Compound & Case & Theory & Remark & In 1s BE shift (initial state only) vs. mean In BE of the defect-free film [eV] & In 1s binding energy shift without final-state effects, relative to the same atom in the absence of the defect [eV] \\
\hline
a-InGaZnO$_{4}$ (cooling rate 270 K/ps) & In atom (bonded to 5 O; to 6 O without the defect; 2.50 Å from the defect) at an O vacancy (charge +2; the missing O was bonded to 3 In; nearest metals In at 2.3 Å, In at 2.5 Å, In at 2.7 Å, In at 3.2 Å and Ga at 3.5 Å) & r²SCAN & not checked against measurements; a learned potential made the glass; without the cell's charged background, about 0.2 eV higher per unit of positive charge; with the core hole its sign may differ & 0.17 & 0.20 \\